Computed values

Formula	Space group	System	Method	Remark	Result
ferroelectric orthorhombic HfO2	-	vacant hafnium site, total magnetization (μB): 0 for q = -2, 1 for q = -3, metastable minimum for q = -2	HISS	one charge is never the lowest (negative U)	configuration-coordinate difference ΔQ between the q = -2 and q = -3 equilibrium geometries 8.04 amu^½ Å; largest single-atom relaxation between charge states -2 and -3 0.95 Å
beta-N4Si3	P63/m	hydrogen interstitial, total magnetization (μB): 1 for q = 0, 0 for q = -1, metastable minimum for q = 0	DFT-HSE06	one charge is never the lowest (negative U)	configuration-coordinate difference ΔQ between the q = 0 and q = -1 equilibrium geometries 1.62 amu^½ Å; largest single-atom relaxation between charge states 0 and -1 0.29 Å
O vacancy near the nitrided SiO2/4H-SiC interface (polar faces)	-	in amorphous SiO2, 5.4 Å from interface 2 (nitrided SiO2 on C-face 4H-SiC(000-1)), site bonded to 2 Si	DFT-HSE06	one site in one model; a lower state of another sort isn't counted; not converged with the cell's size; this method missed its lab check; includes rebonding	configuration-coordinate difference ΔQ between the +2 and 0 charge states 9.8 amu^½ Å
4H-CSi	-	palladium-for-silicon substitution, at the h site of Si, total magnetic moment 1 μ_B for q = +1 and 2 μ_B for q = 0	DFT-r2SCAN	-	configuration-coordinate difference ΔQ between the q = +1 and q = 0 equilibrium geometries 0.69 amu^½ Å; largest single-atom relaxation between charge states +1 and 0 0.07 Å
wurtzite GaN	-	fluorine-for-nitrogen substitution paired with a vacant gallium site, spin magnetic moments of 1 and 0 μB in charge states 0 and -1, respectively	HISS	-	configuration-coordinate difference ΔQ between the q = 0 and q = -1 equilibrium geometries 1.76 amu^½ Å; largest single-atom relaxation between charge states 0 and -1 0.11 Å
low quartz (O2Si)	-	hafnium-for-silicon substitution paired with a vacant oxygen site, spin magnetic moments of 1 and 0 μB in charge states +1 and 0, respectively	DFT-r2SCAN	one charge is never the lowest (negative U)	configuration-coordinate difference ΔQ between the q = +1 and q = 0 equilibrium geometries 2.56 amu^½ Å; largest single-atom relaxation between charge states +1 and 0 0.31 Å
α-Al2O3	R-3c	cobalt interstitial, spin magnetic moments of 1 and 0 μB in charge states 0 and -1, respectively	DFT-r2SCAN	one charge is never the lowest (negative U)	configuration-coordinate difference ΔQ between the q = 0 and q = -1 equilibrium geometries 5.83 amu^½ Å; largest single-atom relaxation between charge states 0 and -1 0.57 Å
interstitial H near the interface of SiO2 on Si0.5Ge0.5(001) strained to Si	-	2.1 Å into the Si0.5Ge0.5 from interface 1, bonded to 2 Si at charge +1, bonded to 1 Si at charge -1	DFT-HSE06	one site in one model; a metastable level; includes a wider rearrangement of the stack; its depth differs with its charge; this method missed its lab check; includes rebonding	configuration-coordinate difference ΔQ between the 0 and -1 charge states 16.6 amu^½ Å
zinc-blende GaP	F-43m	gold-for-gallium substitution, spin magnetic moments of 3 and 2 μB in charge states +1 and 0, respectively	DFT-r2SCAN	the spin is unsure; one charge would lose its carrier to a band	configuration-coordinate difference ΔQ between the q = +1 and q = 0 equilibrium geometries 2.41 amu^½ Å; largest single-atom relaxation between charge states +1 and 0 0.12 Å
monoclinic O2Zr	-	cobalt-for-zirconium substitution, spin magnetic moments of 5 and 4 μB in charge states 0 and -1, respectively	DD-r2SCAN	-	configuration-coordinate difference ΔQ between the q = 0 and q = -1 equilibrium geometries 2.92 amu^½ Å; largest single-atom relaxation between charge states 0 and -1 0.24 Å
InGaZnO4	P2/m	Sn on Ga's site next to interstitial H, with its cations ordered, net spin 1 μB at charge +1 and 0 μB at charge 0, in a metastable form at charge 0	DFT-HSE06	one charge is never the lowest (negative U); the pair isn't bound at some charges	configuration-coordinate difference ΔQ between the q = +1 and q = 0 equilibrium geometries 7.52 amu^½ Å; largest single-atom relaxation between charge states +1 and 0 1.25 Å
diamond cubic Si	Fd-3m	titanium interstitial, spin magnetic moments of 2 and 3 μB in charge states +2 and +1, respectively	HISS	this level is far from its measurements	configuration-coordinate difference ΔQ between the q = +2 and q = +1 equilibrium geometries 0.81 amu^½ Å; largest single-atom relaxation between charge states +2 and +1 0.07 Å
zinc-blende Si0.5Ge0.5	-	vacant germanium site, ordered alloy, total magnetic moment 2 μB for q = -2 and 1 μB for q = -3	DFT-HSE06	the same atoms are lower as another defect; the spin is unsure; it has rearranged away from the named sites	configuration-coordinate difference ΔQ between the q = -2 and q = -3 equilibrium geometries 11.61 amu^½ Å; largest single-atom relaxation between charge states -2 and -3 1.75 Å
BN	F-43m	oxygen-for-nitrogen substitution, spin magnetic moments of 0 and 1 μB in charge states +1 and 0, respectively	DFT-r2SCAN	one charge is never the lowest (negative U)	configuration-coordinate difference ΔQ between the q = +1 and q = 0 equilibrium geometries 1.43 amu^½ Å; largest single-atom relaxation between charge states +1 and 0 0.31 Å
beta-Ga2O3	C2/m	interstitial C, net spin 1 μB at charge -1 and 0 μB at charge -2	HISS	-	configuration-coordinate difference ΔQ between the q = -1 and q = -2 equilibrium geometries 2.14 amu^½ Å; largest single-atom relaxation between charge states -1 and -2 0.14 Å
zincite (OZn)	-	palladium-for-zinc substitution, spin magnetic moments of 2 and 1 μB in charge states 0 and -1, respectively	DFT-HSE06	-	configuration-coordinate difference ΔQ between the q = 0 and q = -1 equilibrium geometries 4.50 amu^½ Å; largest single-atom relaxation between charge states 0 and -1 0.40 Å
an O vacancy near the interface of amorphous HfO2 on amorphous In3GaZn2O8	-	0.1 Å into the amorphous HfO2 from interface 1, at a site bonded to 2 Hf + 1 Zn	DFT-HSE06	one site in one model; one charge is only metastable; not converged with the cell's size; a lower structure may be missing; this method missed its lab check; includes rebonding	configuration-coordinate difference ΔQ between the +2 and 0 charge states 15.2 amu^½ Å